Calculated properties

At the r²SCAN level, Ru$_3$Os$_6$Ga$_3$Al$_3$GeSi$_8$ (P-1, #2) shows a calculated E$_{gap}$ of 0.41 eV. At the perturbation theory (r2SCAN) level, Ba3GaN3 (Pnma) (temperature: 900, bands: hse06, carriers: electrons, doping: 19) shows a high-frequency dielectric constant ε$_∞$ used in the AMSET calculation of 6.4. According to r²SCAN, Na$_5$Ca$_4$V$_4$O$_{16}$F (I-4, #82) has a ΔH$_f$ of -2.85 eV/atom. According to r²SCAN, TbAl$_2$Ge$_2$ (01-13) (P-3m1, #164) has a surface energy γ of 0.77 J m⁻².